## rubidium platinum chloride (Rb₂PtCl₄) [P4/mmm], compare: mixture
DFT-LDA results
computed band gap in LDA: 1.87 eV

## intermetallic NiAl [P2₁3], compare: structure
DFT-LDA results
computed band gap in LDA: 0.00 eV
experimental value: NiAl (CsCl structure, Pm-3m): band gap = 0 eV (metallic, no gap)